Simulation summary

Cs2O in R-3m (-3% uniaxial strain along [1-100]) was studied in DFT (PBE), where its lattice constant c equals 22.57 Å, its density equals 4.027 g/cm³, its mean distance to the nearest neighbour equals 2.833 Å, its shortest distance from O to its first shell of neighbours equals 2.833 Å, its longest distance from O to its first shell of neighbours equals 2.906 Å and its mean transverse strain equals 0.879 %. When unstrained Cs2O (R-3m) is measured, the density is 4.65 g/cm³. When unstrained Cs2O (anti-CdCl2 type, R-3m) is measured, a = 4.256, c = 18.99 Å (single crystal, single-crystal X-ray diffraction). Mo$_7$Ti in P2/m (+1.8% shear strain between [100] and [010]) was studied in DFT (PBE), where its density of states within about 0.2 eV of the Fermi level equals 0.555 states/eV per atom, its energy relative to the unstrained cell equals 1.966 meV/atom and its shear stress equals 2.226 GPa. Within DFT (PBEsol), monoclinic NbHfO₄ in Pc, #7 (cell parameters taken from HfVO₄) is found to have a density of states within about 0.4 eV of the Fermi level of 0.394 states/eV per atom. AlGa$_2$Sb$_3$ in P3m1 was studied in GW (G0W0 from LDA), where its calculated smallest direct gap equals 0.891 eV. A two-dimensional crystal of WSTe was studied in PBEsol+SOC (remark: doubtful), where its ionization potential equals 5.73 eV. Within AM05, ordered Hf$_{0.5}$Zr$_{0.5}$N in P-3m1 (remark: doubtful: it includes the strain energy of another functional's geometry) is found to have an energy of formation of -1.87 eV per atom. ordered Ga$_{0.5}$In$_{0.5}$As in C2/m was studied in DFT (PBE), where its calculated band gap equals 0.00 eV. Measurements on Ga0.5In0.5As (alloy, F-43m) find a band gap of 0.75 eV. Within r2SCAN meta-GGA, Pt (platinum) in Fm-3m (remark: doubtful) is found to have a density of states within about 0.2 eV of the Fermi level of 1.772 states/eV per atom and an energy relative to the hcp structure of -54.99 meV/atom. ordered In$_{0.5}$Ga$_{0.5}$Se in P-6m2 was studied in PBE+D3, where its volume equals 27.4 Å³ per atom. CuPt-ordered In$_{0.5}$Al$_{0.5}$P in R3m (-1.5% biaxial strain in the (0001) plane) was studied in GFN1-xTB (tight binding), where its volume equals 23.3 Å³ per atom. Within PET-OMAD-S (machine-learned potential), Pt$_2$VSi$_3$ in Pmc2$_1$ (-1.2% biaxial strain in the (001) plane) is found to have an energy relative to the unstrained cell of 4.697 meV/atom and a mean in-plane stress, positive in tension of -4.521 GPa. Within SevenNet-0 (machine-learned potential), TaFeSr$_2$O$_6$ in P4/mmm is found to have a lowest optical phonon at the zone centre (negative if imaginary) of 66.66 cm⁻¹. ordered HgSe$_{0.4}$Te$_{0.6}$ in I-4m2 was studied in PBE0, where its calculated smallest direct gap equals 0.371 eV. Within r2SCAN meta-GGA, GeZrO$_4$ in Pmn2$_1$ is found to have an energy of formation of -2.73 eV per atom. Ti$_2$SnPb$_3$O$_9$ in Cmmm was studied in DFT-LDA, where its volume equals 12.4 Å³ per atom. Within MACE-MPA-0 (machine-learned potential), YSi$_2$TaO$_8$ in I-4 is found to have a volume of 10.3 Å³ per atom. Within HSE06 hybrid DFT, VTa2NbO8 in Imm2 is found to have a largest spin moment on one atom of 1.856 μB. Within MACE-MPA-0 (machine-learned potential), Ni$_2$Ir$_4$Fe$_3$Si$_3$ in P-3m1 is found to have a volume of 12.8 Å³ per atom. Within LAK, SnGe$_3$HfSiP$_8$ in Pm is found to have a density of states within about 0.4 eV of the Fermi level of 0.204 states/eV per atom. AlGaInAs$_3$ in P3m1 was studied in PET-MAD-S 1.6 (machine-learned potential), where its bulk modulus equals 62 GPa. Within r2SCAN meta-GGA, GaSc$_3$O$_6$ in R3 (remark: doubtful: it includes the strain energy of another functional's geometry) is found to have an energy of formation of -3.39 eV per atom. LuCuF$_4$ in Cmmm (at 1 GPa) was studied in DFT (PBE), where its calculated band gap equals 0.34 eV. Within MACE-MPA-0 (machine-learned potential), Hf2TiNbN4 in Pmmm is found to have a volume of 11.0 Å³ per atom. Within PET-MAD-S 1.6 (machine-learned potential), GaInO$_3$ in R-3 (+2.4% biaxial strain in the (0001) plane, other dimensions held) is found to have an energy relative to the unstrained cell of 18.76 meV/atom and a mean in-plane stress, positive in tension of 10.66 GPa. wurtzite InSb in P63mc (+1% biaxial strain in the (11-20) plane) was studied in DFT (PBE), where its strain normal to the (11-20) plane equals -0.688 %. ordered Hf$_{0.75}$Ti$_{0.25}$O$_2$ in P-4m2 was studied in MACE-MPA-0 (machine-learned potential), where its volume equals 11.0 Å³ per atom. Within GW (G0W0 from PBEsol), MoWS$_2$Te$_2$ in Cm (+0.75% biaxial strain in the (100) plane) is found to have a calculated smallest direct gap of 1.398 eV. La5ScO9 in P3m1 was studied in DFT (PBE), where its density equals 6.208 g/cm³, its mean distance to the nearest neighbour equals 2.356 Å, its lattice constant a equals 3.878 Å, its lattice constant c equals 18.15 Å and its mean distance from the Sc site to its 4 nearest neighbours equals 2.202 Å. A two-dimensional crystal of TiF$_3$ (titanium trifluoride) (-1% biaxial strain in its plane) was studied in WC, where its work function equals 4.67 eV. fcc silver was studied in DFT (PBE), where its mean Fermi velocity equals 13.93 10⁵ m/s, its shear modulus (Hill average) equals 27.41 GPa, its Young's modulus (Hill average) equals 74.72 GPa, its elastic constant C11 equals 110.5 GPa, its elastic constant C12 equals 80.92 GPa and its elastic constant C44 equals 41.40 GPa. Experiment gives Ag (Fm-3m) a shear modulus of 28 GPa (single crystal), a Young's modulus of 82.7 GPa (isotropic), a C11 of 122.2 GPa (single crystal), a C12 of 89.7 GPa (single crystal, 293 K, isothermal) and a C44 of 45.5 GPa (cubic, single crystal, 298 K, adiabatic). Within PBE+D3(BJ), GaAuSSe in P-6m2 is found to have a volume of 24.1 Å³ per atom. Within SevenNet-l3i5 (machine-learned potential), CuKAs in P6$_3$/mmc is found to have a volume of 25.3 Å³ per atom.